Simulation summary

With PBEsol+SOC, we obtain for cubic Ba₂RuCoO₆ (space group Fm3̄m, No. 225) a magnetization M of 0.53 μB per atom. Experiment gives LaFeO3 (orthorhombic perovskite, Pnma) a saturation moment per atom of 0.0088 μB (single crystal, in a saturating field, weak ferromagnetic moment of canted antiferromagnet, bulk). With vdW-DF-C09, we obtain for orthorhombic lanthanum ferrite (space group Imma, No. 74) a magnetization M of 0.00 μB per atom.